According to DFT (r2SCAN), the Li-Ac-Bi compound Li3AcBi2 (P-3m1, no. 164) has a directional harmonic mean hole mass ⟨1/m_h*⟩⁻¹ of 0.242 m₀.
At the SG4 level, Co2Ga2Sn (P-3m1) shows a mean atomic volume of 15 Å³ per atom.
According to DFT (PBEsol), Zr4TaC3N2 (R-3m) has a calculated energy band gap of 0.0 eV.
At the PET-MAD-S 1.6 (machine-learned potential) level, ZnHfN2 (zinc hafnium nitride) (I41/amd, no. 141) (remark: without LO-TO splitting) shows a maximum zone-center phonon frequency (no LO-TO splitting) of 570 cm^-1.
At the PET-MAD-S 1.6 (machine-learned potential) level, ZnAl2HfN4 (I-42m) shows a Voigt–Reuss–Hill shear modulus of 84.65 GPa, an isotropic Young's modulus in the Voigt–Reuss–Hill (VRH) scheme of 219.2 GPa, an elastic stiffness c11 of 235.2 GPa, an elastic stiffness c12 of 144.6 GPa, an elastic stiffness c13 of 144.2 GPa and an elastic stiffness c33 of 272.4 GPa.
According to r2SCAN+D3(BJ), C8H10N2O6 (P1, no. 1) (uniaxial [100] strain of +2.4%, laterally clamped) has an average nearest-neighbor distance ⟨d_NN⟩ of 1.100 angstrom, a min. H–1NN distance of 0.977 angstrom and a maximum distance from H to its first-shell neighbors of 1.097 angstrom.
At the WC level, the Zr-Sc-Ru compound ZrScRu7 (Cm, no. 8) shows a calculated energy band gap of 0.0 eV.
According to DFT (PBEsol), AuNiO2 (gold nickel oxide) (C2/c, no. 15) has a calculated energy band gap of 0.0 eV.